Compound; Symmetry; Case; Theory; Remark; Specific surface energy [J m-2]
TiTaSi2; Immm, #71; (100) facet, 7.1 Å film; WC; doubtful: it includes the strain energy of another functional's geometry; 2.23
GaVC2; R3m, #160; (11-20) facet, 4.9 Å film; DFT-LDA; doubtful: it includes the strain energy of another functional's geometry; 2.27
W2C; Pbcn, #60; (010) facet, 12.1 Å film; r2SCAN meta-GGA; -; 3.23
beta-Ga2O3; -; (100) facet, 17.9 Å film; DFT (PBEsol); -; 0.59